DFT results

LiSrSb in P-6m2, hexagonal
functional: SevenNet-l3i5 (machine-learned potential)
remark: without LO-TO splitting
maximum zone-center phonon frequency (no LO-TO splitting): 329 cm-1

K2Li4AsSb in Pmm2, orthorhombic
functional: HSE06
remark: without LO-TO splitting
maximum zone-center phonon frequency (no LO-TO splitting): 438 cm-1